DFT results

alpha-quartz SiO2 (P3221) by r²SCAN -> DOS effective mass of electrons m_de 0.50 m_e, hole density-of-states effective mass 11.72 m_e, minimum interband spacing to the next-higher band over near-edge electron states 3.34 eV, electron effective mass in the lightest direction 0.50 m_e, effective electron mass m_n* in the direction of largest mass 0.51 m_e, abs(E_c↑ − E_c↓) 0.00 eV [lab value: SiO2 (amorphous): electron mass 0.5 m_e (film, tunnelling effective mass, thermally grown thin oxide, Fowler-Nordheim tunnelling)]
La2W2O9 (Pbcn) by r²SCAN -> G 44 GPa, E 110 GPa
BaHI (P4/nmm) by HSE -> computed bandgap energy 3.58 eV
Ta4FeSi3 (I4/mcm) by r²SCAN -> magnetization M 0.00 μB per atom